Formula & Symmetry & System & Method & Remark & Vacuum work function [eV] \\
\hline
Bi₂Se₂Te & - & P(Se) (6-fold site) in a sheet, substituted fraction x = 1/14 & PBEsol & doubtful & 5.36 \\
CuAsTe₃ & Cmc2₁, orthorhombic & (010) surface, 9.3 Å thick film & r²SCAN & doubtful & 4.47 \\